Computed values

Compound & Space group & Theory & Remark & Formation energy from the elements [eV/atom] \\
\hline
CuGaP2Se6 & P-31c & LDA & doubtful: it includes the strain energy of another functional's geometry & -0.16 \\